DFT results

A sheet of TaWSe4 [C2/m] (2 layers) was studied in PBE+D3(BJ), where its energy of cleavage equals 0.63 J m-2.
A two-dimensional structure of 2H-WSSe (4L) was studied in r²SCAN+D3(BJ), where its energy of cleavage equals 0.56 J m-2.
Within PBE+D3(BJ), a two-dimensional structure of alpha-silver(II) fluoride (2L) is found to have an energy of cleavage of 0.51 J m-2.
A two-dimensional structure of hexagonal gallium(II) sulfide (4L) was studied in LDA, where its energy of cleavage equals 0.14 J m-2.
A two-dimensional structure of La2TeI2 [R-3m] (1L) was studied in vdW-DF-cx, where its energy of cleavage equals 0.28 J m-2.
A two-dimensional structure of Sn3SSe5 [Cm] (4L) was studied in MACE-MPA-0+D3(BJ) (machine-learned potential), where its energy of cleavage equals 0.39 J m-2.
A two-dimensional structure of NiClI [R3m] (1L) was studied in PBE+D3(BJ), where its energy of cleavage equals 0.30 J m-2.
A two-dimensional structure of YCI [C2/m] (1L) was studied in PBE+D3(BJ), where its energy of cleavage equals 0.28 J m-2.
Within r²SCAN+D3(BJ), a two-dimensional structure of 24H-cadmium iodide [P3m1] (2L) is found to have an energy of cleavage of 0.19 J m-2.
Within r²SCAN+D3(BJ), a two-dimensional structure of bismuth bromide [C2/m] (2L) is found to have an energy of cleavage of 0.17 J m-2.
A two-dimensional structure of SnGeBi4Te8 [C2/m] (1L) was studied in rev-vdW-DF2, where its energy of cleavage equals 0.33 J m-2.
Within PET-OMat-S+D3(BJ) (machine-learned potential), a two-dimensional structure of BiSbSeTe2 [R3m] (2L) is found to have an energy of cleavage of 0.40 J m-2.